Simulation summary

Crystal	Space group	Functional	Result
ZnAl₄ON₄	Cmc2₁	G₀W₀@r2SCAN	minimum direct G0W0 band gap (r2SCAN starting point) 5.10 eV; energy of the minimum direct gap above Eg in r²SCAN-based G₀W₀ 0.02 eV
Ir₄Sn₇Ge	P4̄3m	r²SCAN	net magnetic moment μ 0.00 μB per atom
In₂C₃Te₃	P3m1	r2SCAN+rVV10	shear elastic modulus 20 GPa; elastic modulus 53 GPa
CsRb₄SnP₃	P2₁/c	r2SCAN+rVV10	shear elastic modulus 9.1 GPa; elastic modulus 23.6 GPa